Computed values

At the r2SCAN meta-GGA level, a free-standing 1.88 nm thick (101) film of Al3Hf in I4/mmm (D022 structure, 21 atomic layers, both faces Al-terminated and cut 0.90 Å above the next Al layer) (remark: this method missed its lab check on elements' work functions; partly reconstructed from the ideal cut) shows a work function Φ of 4.18 eV.